the potassium–tin neutral-atom pair in isolation (different orbitals for different spins, lowest state found) was studied in scalar-relativistic PBE0 (remark: unlike r2SCAN's), where its difference between the numbers of majority- and minority-spin electrons at 0.9 Å equals 1.
the platinum–gold neutral-atom pair in isolation (different orbitals for different spins, lowest state found) was studied in scalar-relativistic MP2 (remark: unlike r2SCAN's), where its difference between the numbers of majority- and minority-spin electrons at 1.2 Å equals 5 and its difference between the numbers of majority- and minority-spin electrons at 1.3 Å equals 3.